[r²SCAN+rVV10] clean (0001)-oriented α-Al₂O₃ surface, Cl atom (in Cl2Si; bonded to Si, and to Al of the surface; Cl-Si 2.17 Å, Cl-surface Al 2.39 Å) of the adsorbed product of the step SiCl3* → SiCl2* + Cl* (earlier: Si2Cl6 dissociates at its bond to SiCl3; SiCl3 = trichlorosilyl), 0.73 nm⁻² coverage (remark: the product may have lower forms): z coordinate relative to the highest non-hydrogen atom of the slab without adsorbate = 2.4 Å